We ran MN15-L on oxygen-site nitrogen (site 3 of 6) in CsAuI4O12 (C2, #5) (8.33% N-doped) and found that its net spin magnetic moment per cell is 1 μB and its largest local spin magnetic moment μ_spin is 0.640 μB.

When Ni substituting for V in YVO4 (I41/amd) (1 in 8) is calculated with DFT (LDA), the net spin magnetic moment per cell is 5 μB and the largest local spin magnetic moment μ_spin is 1.940 μB.

When oxygen-site fluorine (site 2 of 4) in CuSeO4 (P-1, #2) (substitution level 1/24) is calculated with r2SCAN-L, the net spin magnetic moment per cell is 5 μB and the largest local spin magnetic moment μ_spin is 0.641 μB.

When a neutral missing oxygen atom (next to 1 V) in HfV2WO10 (P4, #75) (supercell of 28 atoms) is calculated with DFT-PBEsol, the net spin magnetic moment per cell is 2 μB and the largest local spin magnetic moment μ_spin is 0.644 μB.

When silicon-site cadmium in zircon-type ZrSiO4 (substitution level 1/6) is calculated with mBJ, the net spin magnetic moment per cell is 2 μB and the largest local spin magnetic moment μ_spin is 0.624 μB.

When iron-site rhenium in LiLa2FeO6 (R-3, #148) (substitution level 1/4) is calculated with r2SCAN+rVV10 (remark: not the ground state), the net spin magnetic moment per cell is 7 μB and the largest local spin magnetic moment μ_spin is 1.984 μB.

When yttrium-site calcium in YInAlN3 (P2_1, #4) (substitution level 1/6) is calculated with TASK, the net spin magnetic moment per cell is 1 μB and the largest local spin magnetic moment μ_spin is 0.324 μB.

We ran DFT-r2SCAN on W substituting for V in CaV2O5 (Pmmn) (1 in 8) (remark: doubtful) and found that its net spin magnetic moment per cell is 0.146 μB and its largest local spin magnetic moment μ_spin is 0.929 μB.

When cadmium-site gallium in MgCd3Te4 (P-43m, #215) (substitution level 1/12) is calculated with DD-r2SCANH (remark: doubtful), the net spin magnetic moment per cell is 1 μB.

When germanium-site antimony in KGeH3 (Pm, #6) (substitution level 1/6) is calculated with r2SCAN+D3(BJ), the net spin magnetic moment per cell is 1 μB and the largest local spin magnetic moment μ_spin is 0.108 μB.

When copper-site nickel in orthorhombic CuGeO3 (substitution level 1/6) is calculated with DFT-r2SCAN (remark: not the ground state), the net spin magnetic moment per cell is 7 μB and the largest local spin magnetic moment μ_spin is 1.695 μB.

We ran DFT-PBEsol on yttrium-site zirconium in YAgS2 (P2_12_12_1, #19) (25% Zr-doped) (remark: doubtful) and found that its net spin magnetic moment per cell is 0.274 μB and its largest local spin magnetic moment μ_spin is 0.118 μB.